First-principles data

When Nb5TaTe8 in Pm is calculated with r2SCAN meta-GGA, the E_form is -0.53 eV per atom.
When KNOF2(100) surface in Pnma (10.3 Å thick) is calculated with HSE06 hybrid DFT, the electron affinity χ is 2.98 eV.
When SnNa2ICl3 in Amm2 is calculated with DFT (PBEsol), the E_form is -1.39 eV per atom.
When Au4Cu4Ru in I4/mmm is calculated with r2SCAN meta-GGA, the E_form is 0.13 eV per atom.
We ran DFT (PBEsol) on Ge replacing Al (site 2 of 3) in Al10Ba7 in R-3m (1 of 20 replaced) and found that its substitution energy is -0.70 eV.
When Zr substituting for La (18-fold site) in LaCo4B in P6/mmm (1 in 6) is calculated with HSE03, the electronic density of states near the Fermi level (within about 0.4 eV) is 0.443 states/eV per atom, the spin polarization P close to the Fermi level is -23.56 %, the net magnetic moment of the simulation cell (spin only) is 30.7 μB and the highest spin magnetic moment among all atomic sites is 1.957 μB.
When a neutral Zr-on-Pd antisite defect (site 2 of 5) in Pd12ZrSc3 in P4/mmm (32-atom simulation cell) is calculated with r2SCAN meta-GGA, the mean outward displacement of first-shell atoms from the defect site is 0.021 Å and the maximum host-atom displacement is 0.062 Å.
We ran DFT-LDA on W4V5Nb in P4/mmm and found that its electronic density of states near the Fermi level (within about 0.2 eV) is 0.993 states/eV per atom.
We ran r²SCAN+D3(BJ) on Pb replacing Te (3-fold site) in beta-arsenic telluride (1 of 21 replaced) (remark: doubtful) and found that its cell length c is 29.71 Å.
When Pt3SrSi2(10-10) surface in P63/mmc (3.6 Å thick) is calculated with SevenNet-0 (machine-learned potential), the specific surface energy is 1.29 J/m^2.
When Tl replacing In in HInO2 in P213 (1 of 8 replaced) is calculated with optB86b-vdW (remark: doubtful: it includes the strain energy of another functional's geometry), the substitution energy is 2.41 eV.
We ran r2SCAN meta-GGA on Re replacing Sn in alpha-tin monosulfide in Pnma (1 of 16 replaced) and found that its net magnetic moment of the simulation cell (spin only) is 1 μB and its highest spin magnetic moment among all atomic sites is 0.698 μB.
When Hf4AlC2Se in P-6m2 is calculated with MS-PBEl, the electronic density of states near the Fermi level (within about 0.4 eV) is 0.237 states/eV per atom.
We ran DFT (PBEsol) on Mg5Sb in Cmmm and found that its K0 is 42 GPa.
We ran HISS on the (001) surface of BaAg4As2 in P42/mnm (4.3 Å film) and found that its ionization potential (IP) is 3.33 eV.
We ran EV93 on Ni2MgH3(110) surface in Cmce (6.0 Å thick) and found that its electronic density of states near the Fermi level (within about 0.2 eV) is 0.302 states/eV per atom.
We ran r2SCAN meta-GGA on the (100) surface of La2Cu2Ga in Immm (8.6 Å film) and found that its electronic density of states near the Fermi level (within about 0.2 eV) is 0.794 states/eV per atom.
We ran DFT (PBEsol) on a neutral vacant Os site (6-fold site) in C14 Os2Yb (in the ytterbium-rich limit, using a cell of 36 atoms) and found that its formation energy is 2.58 eV.
We ran r2SCAN meta-GGA on AlScLa2O6 in R-3 and found that its atomic volume is 12.1 Å3/atom.
We ran r²SCAN+D4 on Br replacing N in zinc-blende gallium nitride in F-43m (1 of 16 replaced) and found that its substitution energy is 5.84 eV.
We ran DFT (PBEsol) on RhCsSe2(11-20) surface in R3m (5.8 Å thick) and found that its electron affinity χ is 2.95 eV.
We ran HSEsol on LaRbSe2(11-20) surface in R-3m (8.8 Å thick) and found that its electron affinity χ is 1.91 eV.
We ran HSE06 hybrid DFT on a neutral vacant Hf site in GaPt6Hf in P4/mmm (relative to the pure elements, supercell of 32 atoms) (remark: doubtful: it includes the strain energy of another functional's geometry) and found that its formation energy is 6.16 eV.
When a sheet of CoPtSe4 is calculated with BLYP, the electronic density of states near the Fermi level (within about 0.4 eV) is 0.834 states/eV per atom.
When the (10-10) surface of Ti5Ru in P63/mmc (9.4 Å film) is calculated with DFT (PBEsol), the calculated energy gap is 0.00 eV.
When NiNbGe in I4/mmm is calculated with HSE03, the electronic density of states near the Fermi level (within about 0.4 eV) is 0.518 states/eV per atom.
We ran rev-vdW-DF2 on Sn2ZrHf3S4Se8 in Cm and found that its atomic volume is 24.4 Å3/atom.
We ran r²SCAN+D3(BJ)-ATM on As replacing Si in thortveitite-type scandium disilicate (1 of 8 replaced) and found that its substitution energy is 7.38 eV.
When Sb replacing Ge in Sc4GeTe3 in Cmmm (1 of 4 replaced) is calculated with DFT-LDA (remark: doubtful: it includes the strain energy of another functional's geometry), the substitution energy is -0.07 eV.
We ran HISS on a (100) slab of EuHBr (europium hydride bromide) in P4/nmm (8.1 Å thick) and found that its electron affinity χ is 1.36 eV.
We ran r²SCAN+SOC on a neutral O interstitial in Ti3TaSr4O12 in Im-3m (40-atom simulation cell) and found that its electronic density of states near the Fermi level (within about 0.4 eV) is 0.018 states/eV per atom.
We ran DFT (PBEsol) on BiMg2Rb2As in Imma and found that its electron band mass is 0.09 m0.